Compound	Symmetry	Functional	Formation energy [eV/atom]
Sr3Pb3Cu3O8Cl	Pm	r2SCAN+rVV10	-1.76